At the GGA-PBEsol level, Li2RaGeSe4 in I-42m (-0.8% uniaxial strain along [100]) shows a mean atomic volume of 25.9 Å3/atom.